{"formula": "intermetallic PtLi₃Sn₄", "sg": "P2/m, monoclinic", "xc": "DFT (PBEsol)", "⟨d⟩ from the Li site to its 8 NNs [Å]": 2.818}